Computed values

When a slab model of the orthorhombic Pca21 Hf0.5Zr0.5O2 (101) surface (free-standing, 4 cation layers) (P ∥ c, alternating Hf/Zr planes, 1 × (OH⁻ on the P+ face, H⁺ on the P− face) adsorbed per 37 Å²) is calculated with one-shot HSE06 on r2SCAN+rVV10 orbitals and geometries (remark: not checked against measurements; sensitive to the arrangement of H; the k-mesh can miss a band edge), the ionisation energy of the positively polarised face is 6.84 eV, the IE of the P⁻ face is 7.05 eV, the electron affinity (EA) on the face with positive polarisation charge is 1.36 eV, the electron affinity of the negative polar surface is 1.57 eV and the theoretical E_gap (counting any surface states) is 5.47 eV. When a free-standing (101) film of 5 cation layers cut from tetragonal (P42/nmc) HfO2 (indexed on a 3.6 × 3.6 × 5.2 Å cell, with 6 H2O taken up on each face per 45 Å² cell) is calculated with one-shot HSE06 on r2SCAN+rVV10 orbitals and geometries (remark: this method missed its lab check; some molecules are loosely bound and turn easily; sensitive to the arrangement of H; the k-mesh can miss a band edge), the depth of the bulk valence band maximum below the average of the two surface vacuum levels is 6.35 eV. When an isolated slab with 6 metal-atom layers built from bulk P21/c HfO2 in the (-111) orientation (bare, doped with 1 Al for Hf and 1 F for O per 44 Å² cell, dopants in the second cation layer) is calculated with one-shot HSE06 on r2SCAN+rVV10 orbitals and geometries (remark: not checked against measurements; the k-mesh can miss a band edge), the ionization energy of the surface near the dopants is 7.64 eV, the ionization energy at the surface far from the dopants is 7.60 eV, the electron affinity of the surface near the dopants is 2.23 eV, the E_EA at the face opposite the dopant side is 2.18 eV and the theoretical E_gap (counting any surface states) is 5.41 eV. We ran r2SCAN+rVV10 on an unsupported 6-cation-layer ZrO2 (110) slab cleaved from the tetragonal P42/nmc phase (indexed with a = 3.6 Å, b = 3.6 Å, c = 5.2 Å, coverage of 1 NH3 per 26 Å² on each surface) (remark: not checked against measurements; it may have no barrier to the lower form; sensitive to the arrangement of H; only metastable; the k-mesh can miss a band edge) and found that its surface ionization potential on the side where the vacuum level lies higher is 6.23 eV, its ionization energy of the surface with the lower vacuum level is 6.18 eV, its electron affinity of the surface with the higher vacuum level is 2.09 eV, its electron affinity of the surface with the lower vacuum level is 2.04 eV and its theoretical E_gap (counting any surface states) is 4.13 eV. We ran one-shot HSE06 on r2SCAN+rVV10 orbitals and geometries on a free-standing (001) film of 3 cation layers cut from θ (C2/m) Al2O3 (indexed on a 11.8 × 2.9 × 5.6 Å cell, bare) (remark: this method missed its lab check; the k-mesh can miss a band edge) and found that its ionisation energy I from bulk E_v at the face with higher E_vac is 9.20 eV and its bulk-based ionization potential (IP) of the surface with lower E_vac is 8.56 eV.